1. aqueous reaction H15FSi10 (SMILES F[Si]12[SiH2][SiH]3[SiH2][SiH]([SiH2][SiH]([SiH2]3)[SiH2]1)[SiH2]2) + S(O)2(OH)(OOH) → H15FOSi10 (SMILES F[Si]12O[SiH2][SiH]3[SiH2][SiH]([SiH2][SiH]([SiH2]3)[SiH2]1)[SiH2]2) + H2SO4, undissociated molecules at 1 mol/L in pure water, no explicit solvent: DLPNO-CCSD(T)/CBS//B3LYP-D4 plus ωB97M-V/SMD solvation (remark: checked against only a few measurements) Δ_rG(25 °C) -525.7 kJ mol⁻¹
2. aqueous reaction H2O + H16GeOSi9 (SMILES O[Si]12[SiH2][SiH]3[SiH2][SiH]([SiH2][SiH]([SiH2]3)[GeH2]1)[SiH2]2) → H18GeO2Si9 (SMILES O[Si]1(O)[SiH2][SiH]2[SiH2][SiH]([GeH3])[SiH2][SiH]([SiH2]2)[SiH2]1), undissociated molecules at 1 mol/L in pure water, no explicit solvent: LC-ωPBE-D3(BJ)/SMD//B3LYP-D4 (remark: checked against only a few measurements) Δ_rG(25 °C) -30.0 kJ mol⁻¹
3. the aqueous reaction HF + HfF3(NH2) → NH3 + HfF4, undissociated molecules at 1 mol/L in pure water, no explicit solvent: ωB97M-V/C-PCM//B3LYP-D4 (remark: checked against only a few measurements) Δ_rG(25 °C) -102.1 kJ mol⁻¹
4. H2O2 + Si(OH)2(NHSiH3)2 reaction yielding SiH3(NH2) + Si(OH)2(OOH)(NHSiH3) in water, undissociated molecules at 1 mol/L in pure water, no explicit solvent: ωB97M-V/SMD//B3LYP-D4 (remark: checked against only a few measurements) Δ_rG(25 °C) -13.9 kJ mol⁻¹, ΔE_elec of reaction -10.5 kJ mol⁻¹
5. H3PO4 + Ge(OH)(OGeOH) reaction yielding P(O)(OH)2(OGeOH) + Ge(OH)2 in water, undissociated molecules at 1 mol/L in pure water, no explicit solvent: LC-ωPBE-D3(BJ)/SMD//B3LYP-D4 (remark: checked against only a few measurements) Δ_rG(25 °C) -16.0 kJ mol⁻¹
6. HBr + Zn(OH)(SH)(H2O)2 reaction yielding H2S + ZnBr(OH)(H2O)2 in water, undissociated molecules at 1 mol/L in pure water, no explicit solvent: DLPNO-CCSD(T)/CBS//B3LYP-D4 plus ωB97M-V/SMD solvation (remark: checked against only a few measurements) Δ_rG(25 °C) -69.6 kJ mol⁻¹
7. NH2OH + Ge(OH)3(GeH3) reaction yielding Ge(OH)3(ONH2) + GeH4 in water, undissociated molecules at 1 mol/L in pure water, no explicit solvent: ωB97M-V/C-PCM//B3LYP-D4 (remark: checked against only a few measurements) Δ_rG(25 °C) -4.6 kJ mol⁻¹
8. H2O2 + Ge(OH)(OGeH3)3 reaction yielding Ge(OH)(OOH)(OGeH3)2 + GeH3(OH) in water, undissociated molecules at 1 mol/L in pure water, no explicit solvent: ωB97M-V/C-PCM//B3LYP-D4 (remark: checked against only a few measurements) Δ_rG(25 °C) 18.5 kJ mol⁻¹
9. HBr + AlCl2(NH2)(H2O) reaction yielding NH3 + AlBrCl2(H2O) in water, undissociated molecules at 1 mol/L in pure water, no explicit solvent: DLPNO-CCSD(T)/CBS//B3LYP-D4 plus ωB97M-V/SMD solvation (remark: checked against only a few measurements) Δ_rG(25 °C) 6.5 kJ mol⁻¹
10. the aqueous reaction H3PO4 + HfF3(NH2) → NH3 + P(O)(OH)2(OHfF3), undissociated molecules at 1 mol/L in pure water, no explicit solvent: LC-ωPBE-D3(BJ)/SMD//B3LYP-D4 (remark: checked against only a few measurements) Δ_rG(25 °C) -84.5 kJ mol⁻¹
11. SiF3(SiF3) + H2O reaction yielding SiHF3 + SiF3(OH) in water, undissociated molecules at 1 mol/L in pure water, no explicit solvent: LC-ωPBE-D3(BJ)/SMD//B3LYP-D4 (remark: checked against only a few measurements) Δ_rG(25 °C) -141.4 kJ mol⁻¹
12. HOCl + GeH2(OH)(GeH3) reaction yielding HCl + GeH2(OH)(OGeH3) in water, undissociated molecules at 1 mol/L in pure water, no explicit solvent: PBE0-D3(BJ)/SMD//B3LYP-D4 (remark: checked against only a few measurements) Δ_rG(25 °C) -270.7 kJ mol⁻¹